cesium tetrafluoroantimonate (space group #5) was studied in r2SCAN, where its average electron effective mass equals 1.29 m_e.
Within PBEsol, RhC6N6H3 (space group #162) is found to have an average electron effective mass of 2.02 m_e.
Al5Ga3N8 (space group C222) (-0.75% uniaxial strain along [100]) was studied in HSE06, where its average electron effective mass equals 0.33 m_e.
Sn3Br4I2 (space group P-3m1) (-2% biaxial strain in the (0001) plane) was studied in rev-vdW-DF2, where its average electron effective mass equals 0.45 m_e.
ScGaO3 (space group C2/c) was studied in SCAN+rVV10, where its average electron effective mass equals 0.49 m_e.
ordered AlAs0.75Sb0.25 (space group #115) was studied in r2SCAN (remark: doubtful), where its average electron effective mass equals 0.25 m_e.
Within LDA, CsAuS2 (space group #63) is found to have an average electron effective mass of 0.68 m_e.
Bi2Ge2O7 (space group #227) (uniaxial strain ε = +1.2% along [001]) was studied in PBEsol, where its average electron effective mass equals 0.57 m_e.
Within HSE06, C5FeS5 (space group #15) (at 2 gigapascals) (remark: doubtful) is found to have an average electron effective mass of 3.50 m_e.
C6H5IN2 (space group #2) was studied in rVV10 (remark: doubtful), where its average electron effective mass equals 3.25 m_e.
Within HSE06, Sn4SSe2Te (space group R3m) is found to have an average electron effective mass of 0.17 m_e.
C14H18Ag2Cl4N2 (space group #12) was studied in r2SCAN+D3(BJ) (remark: doubtful), where its average electron effective mass equals 1.43 m_e.
Within r2SCAN, Zr3GeO8 (space group #121) (at 4.5 gigapascals) is found to have an average electron effective mass of 1.26 m_e.
B2PAs (space group #160) (-2.4% isotropic strain within the (10-10) plane) was studied in WC, where its average electron effective mass equals 0.31 m_e.
Within HSE06, Sr2ZrTiO6 (space group C2/m) is found to have an average electron effective mass of 0.68 m_e.
Hf3PtS8 (space group #164) was studied in r2SCAN+D3(BJ), where its average electron effective mass equals 0.61 m_e.
Within r2SCAN, Y3NbO7 (space group #63) (remark: doubtful) is found to have an average electron effective mass of 1.91 m_e.
Within r2SCAN, NbVO5 (space group #129) (uniaxial strain ε = +1% along [001]) (remark: doubtful) is found to have an average electron effective mass of 0.98 m_e.
Within rev-vdW-DF2, BiAs7S12 (space group #6) is found to have an average electron effective mass of 0.37 m_e.
Sr2HFBr2 (space group #115) (same cell size and shape as Ba2HFBr2) was studied in MS2, where its average electron effective mass equals 0.54 m_e.
In4SiO8 (space group #12) (at 16 gigapascals) was studied in mBJ, where its average electron effective mass equals 0.32 m_e.
Within HSE06+D3(BJ), bis(methylammonium) hexafluorosilicate (space group #15) (at 3 gigapascals) (remark: doubtful: this method may have relaxed the cell to another structure than the given one) is found to have an average electron effective mass of 0.98 m_e.
RbLiH2Br2Cl2 (space group #1) was studied in r2SCAN, where its average electron effective mass equals 0.45 m_e.
MgAl2Se2S2 (space group C2) was studied in LDA, where its average electron effective mass equals 0.39 m_e.